Calculated properties

* Si: the Si(001) surface with 3 Cl added and 2 Si removed, structure 7daeec: PBEsol energy from the start -0.36 eV